DFT results

We ran PBEsol on barium tetragermanate (BaGe4O9) [P321] ((11-20)-plane biaxial strain: +0.8%) and found that its calculated smallest direct gap is 3.260 eV.
We ran MACE-MPA-0+D3(BJ) (machine-learned potential) on SSb8Se5Te6 [Cm] (+1.5% axial strain in the [100] direction) and found that its volume is 28.7 Å³/atom.